First-principles data

- SbP4O12 (P21): DFT-r2SCAN magnetization M 0.1 μB per atom
- CsK₃Bi₂O₅ (#8): DFT-r2SCAN E_hull 43 meV per atom, cohesive energy of the solid 3.46 eV per atom, density ρ 4.85 g/cm³, SOC-corrected formation energy -1.405 eV per atom
- Mg₅GaSn (#123): DFT-r2SCAN ħω_p (intraband, unscreened) 4.73 eV, minimum Drude plasma frequency over polarization directions 4.60 eV, energy of the lowest-lying plasmon 12.19 eV, percentage of solar radiation absorbed by an opaque slab 36 %, T_lum (film thickness 10 nm) 8 %, width of the hyperbolic frequency range 0.00 eV
- Sr₂ZnIrO₆ (#87): DFT-r2SCAN conduction-band effective mass parallel to the ab plane 1.4 m0, electron effective mass along the c axis 23 m0
- Y5Au2Bi (I4/mcm): DFT-r2SCAN average partial charge on yttrium by Bader partitioning 1.47 e, average partial charge on gold by Bader partitioning -2.49 e, average partial charge on bismuth by Bader partitioning -2.10 e
- Sc₂NiGa₈ (#123): DFT-r2SCAN ħω_p (intraband, unscreened) 5.48 eV, minimum Drude plasma frequency over polarization directions 3.73 eV, energy of the lowest-lying plasmon 14.76 eV, plasmonic quality factor −ε1/ε2 at 633 nm 0.00, percentage of solar radiation absorbed by an opaque slab 35 %, T_lum (film thickness 10 nm) 13 %
- NaSrFeF₆ (#19): r2SCAN+U net magnetization 0.45 T
- La8RhIr3Au4 (R-3m): DFT-r2SCAN interband part of Im ε(ω) at a photon energy of 3 eV 13, interband part of Im ε(ω) at a photon energy of 5 eV 7.0
- La₂Ir₂Cu (#71): DFT-r2SCAN (remark: metallic, and in good metals electrons carry most of the heat) carrier thermal conductivity at 300 K according to the Wiedemann–Franz law 17 W/(m·K), Pugh's ratio B/G 4.74, longitudinal acoustic velocity 3.56 km/s, transverse wave speed cT 1.44 km/s, average elastic wave velocity vm 1.64 km/s, characteristic Debye temperature Θ 175 K, minimal lattice thermal conductivity (k_min) 0.47 W/(m·K)
- Ta₂CAs (#160): DFT-r2SCAN intraband plasma frequency 5.93 eV, RMS Fermi velocity 6.66 ×10⁵ m/s, product of resistivity and mean free path 10.2 ×10⁻¹⁶ Ω m², ωp,min 5.75 eV, largest principal plasma frequency 6.26 eV, ρ0λ along the best axis 9.31 ×10⁻¹⁶ Ω m²
- Y₂MnCo₃Ge₄ (#115): DFT-r2SCAN mean Y Bader volume 15.0 Å³, mean Mn Bader volume 13.9 Å³, mean Co Bader volume 14.8 Å³, mean Ge Bader volume 18.8 Å³
- La₄Rh₂Ag₅ (#10): DFT-r2SCAN DOS at the Fermi level 0.47 per eV per atom
- Ac₂BrF₅ (#71): DFT-r2SCAN ΔEf -4.2 eV per atom
- LaNiRhGaP (#129): DFT-r2SCAN DOS at the Fermi level 0.57 per eV per atom
- CuGa₅S₈ (#111): DFT-r2SCAN energy separation between the two highest valence bands 0.00 eV
- FeCo₁₄Ir (#38): DFT-r2SCAN cell volume per atom 11 A^3/atom
- Sc₂Cr₂Ge₂C (#12): DFT-r2SCAN ΔEf -0.5 eV per atom
- Ag₂Sc₂PuS₆ (#12): DFT-r2SCAN 4d orbital population per Ag atom (occupied states) 9.8, centroid of the occupied Ag 4d PDOS (E_VBM = 0) -3.21 eV, 3d orbital population per Sc atom (occupied states) 1.6, 6d orbital population per Pu atom (occupied states) 2.5, 5f orbital population per Pu atom (occupied states) 5.1, centroid of the occupied Pu 5f PDOS (E_VBM = 0) -1.25 eV
- YScCo₂Al (#44): DFT-r2SCAN 4d orbital population per Y atom (occupied states) 2.3, EF-referenced center of mass of the occupied Y 4d partial DOS -2.22 eV, 3d orbital population per Sc atom (occupied states) 1.8, EF-referenced center of mass of the occupied Sc 3d partial DOS -1.76 eV, 3d orbital population per Co atom (occupied states) 7.9, EF-referenced center of mass of the occupied Co 3d partial DOS -1.92 eV
- NiPdUO₆ (#102): r2SCAN+U E_hull 20 meV per atom, density ρ 7.83 g/cm³
- V₄Si₂C (#55): DFT-r2SCAN ħω_p (intraband, unscreened) 3.06 eV, minimum Drude plasma frequency over polarization directions 2.41 eV, energy of the lowest-lying plasmon 20.76 eV, percentage of solar radiation absorbed by an opaque slab 45 %, T_lum (film thickness 10 nm) 19 %, width of the hyperbolic frequency range 0.00 eV
- La6AgAu5 (Immm): DFT-r2SCAN nearest-neighbour bond length d(La–Au) 3.16 angstrom, nearest-neighbour bond length d(La–Ag) 3.29 angstrom
- InGa₁₂Al₆ (#166): DFT-r2SCAN elastic stiffness C11 84.2 GPa, elastic stiffness C12 42.0 GPa, elastic stiffness C13 55.5 GPa, elastic stiffness C33 94.5 GPa, elastic stiffness C44 23.4 GPa, elastic stiffness C14 -7.5 GPa
- SrCuCrTe3 (Cmcm): r2SCAN+rVV10 elastic stiffness C44 15.8 GPa, elastic stiffness C55 19.6 GPa, elastic stiffness C66 39.6 GPa